Computed values

Si10 V1 W4(010) surface in Fmmm, orthorhombic, 7.8 Å thick film by PBEsol → work function 4.46 eV
Ba2GaSn6 in Fm-3m, Al substituting for Ga, 1 in 4 by r2SCAN → density of states within about 0.4 eV of the Fermi level 0.502 states/eV per atom
titanium disilicide in C2/c, monoclinic, Hf_Ti defect, 1 of 10 replaced by r2SCAN+SOC → density of states within about 0.4 eV of the Fermi level 0.263 states/eV per atom
Al4 Ga1 In3 N8 in P-4, tetragonal, neutral Va_N defect (next to 2 Al, 1 Ga and 1 In), calculated in a cell of 32 atoms by HSE06 → calculated widest gap near the Fermi level 2.326 eV, calculated gap between filled and empty levels 0.000 eV
ZrSn2SSe5 in Cm, sheet, 1 layer by r2SCAN+D3(BJ) → energy of formation -0.73 eV/atom
Fe2 Nb1 Te3 in P21/m, monoclinic, 2D slab, 2-layer stack by LDA → net moment 0.71 μB/atom
Al1 As4 Ga5 P2 in Pmm2, orthorhombic, neutral As_Ga defect (site 4 of 5), 24-atom supercell, referenced to the pure elements by LDA (remark: doubtful: it includes the strain energy of another functional's geometry) → defect formation energy 2.14 eV
Co1 Mn1 Se2 in P-4m2, tetragonal, 2D slab, 1 monolayer by rVV10+SOC (remark: doubtful) → net moment 0.32 μB/atom
Pt3 Si2 Sr1 in P63/mmc, hexagonal by SevenNet-0 (machine-learned potential) → volume 18.9 Å³/atom
ScInAl6N8 in P3m1, neutral Sc-on-In antisite, 64-atom cell, from the pure elements by AM05 (remark: doubtful: it includes the strain energy of another functional's geometry) → defect formation energy -4.00 eV
scheelite erbium orthovanadate(001) surface, 8.3 Å thick film by HSE06 → net moment 0.50 μB/atom
Mo2 Ni1 W3(010) surface in Amm2, orthorhombic, 9.7 Å thick film by r2SCAN+rVV10 → work function 4.27 eV